Computed values

Within PBE+D3(BJ), Mg₂SO in P4/mmm is found to have a volume of 13.9 Å³/atom.

ordered Sn₀.₂₅Ge₀.₂₅Si₀.₅O₂ in C2 was studied in DFT-PBE, where its electron effective mass equals 0.63 m_e.